Simulation summary

Calculations on Sc3OsC4 (Immm) with r²SCAN yield a crystal density of 6.72 g/cm3, a decomposition energy ΔEd (compound minus competing phases) of 2 meV atom⁻¹, a cohesive energy of 6.88 eV per atom and a DOS at EF of 0.29 per eV per atom.
Calculations on ScO2H2Br (P-1, No. 2) with r²SCAN+rVV10 yield a crystal density of 3.56 g/cm3, a decomposition energy ΔEd (compound minus competing phases) of -5 meV atom⁻¹ and a cohesive energy of 4.78 eV per atom.
Calculations on GaSc10O9 (R-3m, No. 166) with GGA-PBE yield a crystal density of 4.58 g/cm3, a decomposition energy ΔEd (compound minus competing phases) of 79 meV atom⁻¹, a cohesive energy of 6.25 eV per atom and a DOS at EF of 0.42 per eV per atom.
Calculations on CrRaF4 (I4/mcm, No. 140) with r²SCAN+U yield a crystal density of 5.42 g/cm3.
With r²SCAN, we obtain for scandium sesquitelluride (Sc2Te3) (Fddd, No. 70) a crystal density of 5.17 g/cm3 and a cohesive energy of 4.42 eV per atom. Experimentally, Sc2Te3 (hexagonal) has a density of 5.29 g/cm³ (298 K). Experimentally, Sc2Te3 (phase not stated) has a cohesive energy of 4.38 eV per atom (heats of formation).
Calculations on Fe4RbCsO8 (R3, No. 146) with r²SCAN yield a crystal density of 4.25 g/cm3, a cohesive energy of 4.64 eV per atom and a DOS at EF of 0.18 per eV per atom.
Calculations on ReMnO4 (P-1, No. 2) with r²SCAN yield a crystal density of 7.90 g/cm3, a cohesive energy of 5.53 eV per atom and a DOS at EF of 0.152 per eV per atom.
With r²SCAN+U, we obtain for MgMnC2O6 (R32, No. 155) a crystal density of 3.38 g/cm3 and a decomposition energy ΔEd (compound minus competing phases) of 1 meV atom⁻¹.
Calculations on RhCo3N (Pm-3m, No. 221) with r²SCAN yield a crystal density of 9.16 g/cm3, a cohesive energy of 4.82 eV per atom and a DOS at EF of 0.952 per eV per atom.
Calculations on TiCaN2 (P4/nmm, No. 129) with r²SCAN yield a crystal density of 3.58 g/cm3 and a cohesive energy of 5.73 eV per atom.
Calculations on KYW (KYW2O8) (C2/c, No. 15) with r²SCAN yield a crystal density of 6.56 g/cm3, a decomposition energy ΔEd (compound minus competing phases) of -44 meV atom⁻¹ and a cohesive energy of 6.42 eV per atom. Experiment gives KYW2O8 (C2/c) a density of 6.53 g/cm³ (monoclinic, directly measured).
With GGA-PBE, we obtain for Mn2SrKSb4 (P4mm, No. 99) a crystal density of 5.07 g/cm3, a decomposition energy ΔEd (compound minus competing phases) of 35 meV atom⁻¹, a cohesive energy of 2.97 eV per atom and a DOS at EF of 0.29 per eV per atom.
With r²SCAN, we obtain for TaTiZrB6 (P63/mmc, No. 194) a crystal density of 7.64 g/cm3, a decomposition energy ΔEd (compound minus competing phases) of 22 meV atom⁻¹, a cohesive energy of 7.12 eV per atom and a DOS at EF of 0.17 per eV per atom.
With r²SCAN+D3, we obtain for NHCl4 (C2/m, No. 12) a crystal density of 1.91 g/cm3.
With r²SCAN, we obtain for CuCr(SO4)3 (R-3) a crystal density of 3.22 g/cm3 and a cohesive energy of 4.39 eV per atom.
With r²SCAN, we obtain for PbLi4S3 (R-3m, No. 166) a crystal density of 3.73 g/cm3, a decomposition energy ΔEd (compound minus competing phases) of 19 meV atom⁻¹ and a cohesive energy of 3.52 eV per atom.
Calculations on Al4Mo2Sc (I4/mmm, No. 139) with r²SCAN yield a crystal density of 4.96 g/cm3, a decomposition energy ΔEd (compound minus competing phases) of 7 meV atom⁻¹, a cohesive energy of 4.64 eV per atom and a DOS at EF of 0.44 per eV per atom.
Calculations on BiLi3F6 (Cmc21, No. 36) with r²SCAN yield a crystal density of 5.47 g/cm3 and a cohesive energy of 4.13 eV per atom.
With GGA-PBE, we obtain for Co2Y3 (Pnnm, No. 58) a crystal density of 5.71 g/cm3, a decomposition energy ΔEd (compound minus competing phases) of 14 meV atom⁻¹, a cohesive energy of 4.69 eV per atom and a DOS at EF of 1.13 per eV per atom. When it is measured, the density is 5.58 g/cm³ (single crystal, X-ray density, X-ray diffraction).
With r²SCAN, we obtain for IrBrF5 (P-1, No. 2) a crystal density of 4.96 g/cm3 and a cohesive energy of 3.21 eV per atom.
With r²SCAN, we obtain for Ti2PbO5 (Ima2, No. 46) a crystal density of 6.14 g/cm3, a decomposition energy ΔEd (compound minus competing phases) of 81 meV atom⁻¹ and a cohesive energy of 6.06 eV per atom.
With r²SCAN, we obtain for Al2NiLi2O5 (Cm, No. 8) a crystal density of 4.21 g/cm3, a decomposition energy ΔEd (compound minus competing phases) of 32 meV atom⁻¹ and a cohesive energy of 5.50 eV per atom.
With GGA-PBE, we obtain for Ta3SrAg3O10 (Fmm2, No. 42) a crystal density of 7.67 g/cm3, a decomposition energy ΔEd (compound minus competing phases) of 49 meV atom⁻¹ and a cohesive energy of 5.98 eV per atom.
Calculations on ErZnF5 (Immm) with GGA-PBEsol yield a crystal density of 6.82 g/cm3.